* α-Ga2O3 (R-3c) with 1.56 at.% of the Ga sublattice occupied by In (6.5×10^20 cm^-3), periodic dopants in the neutral charge state, lattice vectors of the r2SCAN-relaxed undoped host, spin-orbit effects omitted: LAK on r2SCAN geometries (remark: not checked against measurements) doped-to-undoped conduction band velocity ratio at the filling level for one electron per dopant, corrected for supercell band folding 1, fraction of spectral weight remaining in the unfolded conduction band at the one-electron-per-dopant filling level 100 %, In-projected weight of the conduction band at the EF expected for one electron per dopant 1.5 %, host CB weight on the substitution site before doping (at EF for one electron per dopant) 0.9 %
* diamond:As (Fd-3m host, 1.56% As occupancy of the C sites, 2.8×10²¹ dopants per cm³), periodic dopants in the neutral charge state, lattice vectors of the r2SCAN-relaxed undoped host, spin-orbit effects omitted: LAK on r2SCAN geometries (remark: not checked against measurements) doped-to-undoped band velocity ratio at the Fermi surface, corrected for supercell band folding 0.95, spectral weight of the band crossing EF after unfolding 94 %, As character of the band at the Fermi surface 8.5 %, percentage contribution of the replaced atom to the undoped band at the Fermi level 1.6 %
* InGaZnO4 (R3m) with Ce on 11.1% of the In sites (1.4×10²¹ cm⁻³), crystal with Ga and Zn in separate layers, periodic array of neutral dopants, at the undoped r2SCAN lattice, no spin-orbit coupling: TASK on r2SCAN geometries (remark: not checked against measurements; dopant states pin the Fermi level, so the carrier count is an estimate) band velocity relative to the undoped band's (corrected for the array's band folding, conduction band, at the level that 0.5 electrons per dopant would reach) 0.98, spectral weight kept by the unfolded band (conduction band, at the level that 0.5 electrons per dopant would reach) 90 %, share of the band on Ce (conduction band, at the level that 0.5 electrons per dopant would reach) 3.3 %, share of the band on the replaced atom before doping (conduction band, at the level that 0.5 electrons per dopant would reach) 2.8 %
* ZnO (P63mc) with Ti on 1.39% of the Zn sites (5.9×10²⁰ cm⁻³), periodic array of neutral dopants, at the undoped r2SCAN lattice, no spin-orbit coupling: DFT (r2SCAN) (remark: not checked against measurements) doped-to-undoped band velocity ratio at the Fermi surface, corrected for supercell band folding 0.98, spectral weight of the band crossing EF after unfolding 96 %, Ti character of the band at the Fermi surface 1.6 %, percentage contribution of the replaced atom to the undoped band at the Fermi level 0.6 %
* P-4m2 InAlP2 with 6.8×10²⁰ Ge atoms/cm³ occupying 6.25% of the Al positions, chemically ordered alloy, periodic neutral impurities, r2SCAN lattice of the undoped host, spin-orbit coupling neglected: TASK on r2SCAN geometries (remark: not checked against measurements) doped-to-undoped conduction band velocity ratio at the filling level for one electron per dopant, corrected for supercell band folding 0.99, fraction of spectral weight remaining in the unfolded conduction band at the one-electron-per-dopant filling level 97 %, Ge-projected weight of the conduction band at the EF expected for one electron per dopant 5.5 %, host CB weight on the substitution site before doping (at EF for one electron per dopant) 1.0 %
* GaN (hexagonal, P63mc) with 6.25% As occupancy on the N site (2.7×10²¹ cm⁻³), periodic dopants in the neutral charge state, lattice vectors of the r2SCAN-relaxed undoped host, spin-orbit effects omitted: DFT (r2SCAN) (remark: not checked against measurements) doped-to-undoped conduction band velocity ratio at the filling level for one electron per dopant, corrected for supercell band folding 0.99, fraction of spectral weight remaining in the unfolded conduction band at the one-electron-per-dopant filling level 74 %, As-projected weight of the conduction band at the EF expected for one electron per dopant 0.6 %, host CB weight on the substitution site before doping (at EF for one electron per dopant) 4.1 %
* orthorhombic Pmc2₁ MgZnO2 with Ta at 1.3×10²¹ cm⁻³ on 6.25% of Mg sites, ordered alloy, periodic array of neutral dopants, at the undoped r2SCAN lattice, site symmetry 1, no spin-orbit coupling: TASK on r2SCAN geometries (remark: not checked against measurements; another form is close in energy, and other methods may prefer it) doped-to-undoped band velocity ratio at the Fermi surface, corrected for supercell band folding 0.73, spectral weight of the band crossing EF after unfolding 72 %, Ta character of the band at the Fermi surface 22 %, percentage contribution of the replaced atom to the undoped band at the Fermi level 0.5 %
* cubic BN (F-43m) doped with O on 3.12% of the N sites (2.7×10²¹ cm⁻³), periodic dopants in the neutral charge state, lattice vectors of the r2SCAN-relaxed undoped host, spin-orbit effects omitted: HSE06 on r2SCAN geometries (remark: not checked against measurements; the mass is rough, as the band is strongly mixed) doped-to-undoped band velocity ratio at the Fermi surface, corrected for supercell band folding 0.99
* Se-substituted AlN (P63mc, N-site dopant fraction 1.39%, dopant density 6.7×10²⁰ cm⁻³), neutral dopants repeated periodically, r2SCAN lattice constants of the undoped host, site symmetry m (Cs), SOC neglected: TASK on r2SCAN geometries (remark: not checked against measurements) doped-to-undoped conduction band velocity ratio at the filling level for one electron per dopant, corrected for supercell band folding 0.89, fraction of spectral weight remaining in the unfolded conduction band at the one-electron-per-dopant filling level 76 %, Se-projected weight of the conduction band at the EF expected for one electron per dopant 1.2 %, host CB weight on the substitution site before doping (at EF for one electron per dopant) 0.8 %
* cubic BN (F-43m) doped with Ge on 1.56% of the N sites (1.3×10²¹ cm⁻³), neutral dopants in a periodic supercell, lattice constants fixed at the undoped r2SCAN values, 3m site symmetry, without SOC: HSE06 on r2SCAN geometries (remark: not checked against measurements; another form is close in energy, and other methods may prefer it) valence-band velocity renormalisation factor relative to the pristine band, unfolded, at one hole per dopant 0.85, Bloch character retained by the unfolded valence band at the energy to which one hole per dopant would empty it 83 %, Ge contribution to the valence band at the one-hole-per-dopant level 1.1 %, undoped-host share of the valence band on the replaced atom at the Fermi level for one hole per dopant 1.3 %
* antimony-doped 2H-WSe2 (P63/mmc) at a doping level of 6.7×10²⁰ atoms/cm³ (2.08% Se-site substitution), layered bulk, periodic dopants (q = 0), undoped r2SCAN+rVV10 cell, w/o SOC: LAK on r2SCAN+rVV10 geometries (remark: not checked against measurements) doped-to-undoped band velocity ratio at the Fermi surface, corrected for supercell band folding 0.91, spectral weight of the band crossing EF after unfolding 77 %, Sb character of the band at the Fermi surface 6.9 %, percentage contribution of the replaced atom to the undoped band at the Fermi level 0.5 %
* orthorhombic Pmc2₁ MgZnO2 with In at 1.3×10²¹ cm⁻³ on 6.25% of Mg sites, chemically ordered alloy, periodic neutral impurities, r2SCAN lattice of the undoped host, spin-orbit coupling neglected: HSE06 on r2SCAN geometries (remark: not checked against measurements) doped-to-undoped band velocity ratio at the Fermi surface, corrected for supercell band folding 0.96, spectral weight of the band crossing EF after unfolding 73 %, In character of the band at the Fermi surface 19 %, percentage contribution of the replaced atom to the undoped band at the Fermi level 0.6 %
* aluminum-doped ZnSe (F-43m) with a dopant concentration of 3.4×10²⁰ atoms/cm³ (1.56% of the zinc replaced), periodic dopants in the neutral charge state, lattice vectors of the r2SCAN-relaxed undoped host, spin-orbit effects omitted: LAK on r2SCAN geometries (remark: not checked against measurements) doped-to-undoped band velocity ratio at the Fermi surface, corrected for supercell band folding 1, spectral weight of the band crossing EF after unfolding 98 %, Al character of the band at the Fermi surface 1.6 %, percentage contribution of the replaced atom to the undoped band at the Fermi level 0.7 %
* phosphorus-doped ZnTe (F-43m) with a dopant concentration of 2.8×10²⁰ atoms/cm³ (1.56% of the tellurium replaced), periodic impurity array (q = 0), undoped r2SCAN+rVV10 latt. params., w/o SOC: LAK on r2SCAN geometries (remark: not checked against measurements) doped-to-undoped band velocity ratio at the Fermi surface, corrected for supercell band folding 0.98, spectral weight of the band crossing EF after unfolding 97 %, P character of the band at the Fermi surface 2.0 %, percentage contribution of the replaced atom to the undoped band at the Fermi level 1.3 %
* zinc-doped AlP (F-43m) with a dopant concentration of 7.6×10²⁰ atoms/cm³ (3.12% of the aluminum replaced), periodic dopants in the neutral charge state, lattice vectors of the r2SCAN-relaxed undoped host, spin-orbit effects omitted: DFT (r2SCAN) (remark: not checked against measurements) doped-to-undoped band velocity ratio at the Fermi surface, corrected for supercell band folding 0.98, spectral weight of the band crossing EF after unfolding 80 %, Zn character of the band at the Fermi surface 4.9 %, percentage contribution of the replaced atom to the undoped band at the Fermi level 0.5 %
* GaN (hexagonal, P63mc) with 6.25% Hf occupancy on the Ga site (2.7×10²¹ cm⁻³), periodic dopants in the neutral charge state, lattice vectors of the r2SCAN-relaxed undoped host, spin-orbit effects omitted: TASK on r2SCAN geometries (remark: not checked against measurements; the mass is rough, as the band is strongly mixed) doped-to-undoped band velocity ratio at the Fermi surface, corrected for supercell band folding 0.88
* InGaZnO4 (R3m) with Ta on 4% of the In sites (4.9×10²⁰ cm⁻³), crystal with Ga and Zn in separate layers, periodic array of neutral dopants, at the undoped r2SCAN lattice, no spin-orbit coupling: DFT (r2SCAN) (remark: not checked against measurements) doped-to-undoped band velocity ratio at the Fermi surface, corrected for supercell band folding 0.81, spectral weight of the band crossing EF after unfolding 84 %, Ta character of the band at the Fermi surface 9.0 %, percentage contribution of the replaced atom to the undoped band at the Fermi level 1.2 %
* AlSb (F-43m) with C on 3.12% of the Sb sites (5.4×10²⁰ cm⁻³), periodic array of neutral dopants, at the undoped r2SCAN+rVV10 lattice, no spin-orbit coupling: TASK on r2SCAN geometries (remark: not checked against measurements) doped-to-undoped band velocity ratio at the Fermi surface, corrected for supercell band folding 0.98, spectral weight of the band crossing EF after unfolding 86 %, C character of the band at the Fermi surface 0.5 %, percentage contribution of the replaced atom to the undoped band at the Fermi level 2.7 %
* α-Ga2O3 (R-3c) with F at 4.17% of the O positions and a dopant density of 2.6 × 10²¹ /cm³, periodic dopants in the neutral charge state, lattice vectors of the r2SCAN-relaxed undoped host, spin-orbit effects omitted: DFT (r2SCAN) (remark: not checked against measurements) doped-to-undoped band velocity ratio at the Fermi surface, corrected for supercell band folding 1, spectral weight of the band crossing EF after unfolding 97 %, F character of the band at the Fermi surface 1.5 %, percentage contribution of the replaced atom to the undoped band at the Fermi level 2.1 %
* β-Ga2O3 (space group C2/m) doped with 1.6×10²¹ cm⁻³ Lu (4.17% substitution on the Ga sublattice), periodically repeated neutral dopants, site with 6 O neighbors and point symmetry m, r2SCAN lattice constants of the pristine host, no SOC: TASK on r2SCAN geometries (remark: not checked against measurements) doped-to-undoped conduction band velocity ratio at the filling level for one electron per dopant, corrected for supercell band folding 1, fraction of spectral weight remaining in the unfolded conduction band at the one-electron-per-dopant filling level 96 %, Lu-projected weight of the conduction band at the EF expected for one electron per dopant 0.7 %, host CB weight on the substitution site before doping (at EF for one electron per dopant) 2.1 %
* 2H-MoS2 (P63/mmc) with Re on 3.12% of the Mo sites (5.8×10²⁰ cm⁻³), bulk layered crystal, periodic array of neutral dopants, at the undoped r2SCAN+rVV10 lattice, no spin-orbit coupling: TASK on r2SCAN+rVV10 geometries (remark: not checked against measurements; the mass is rough, as the band is strongly mixed) doped-to-undoped band velocity ratio at the Fermi surface, corrected for supercell band folding 0.94